Calculated properties

Crystal	System	Method	Remark	Energy of the transition state less that on the clean surface, both relative to the gas [eV]
the reaction HCl* → Cl* + H* on Si-terminated NiSi2(111) precovered with 15.6 Ni per nm²	1.15 nm² cell	RPBE//rev-vdW-DF2	it binds differently on the clean surface	-0.30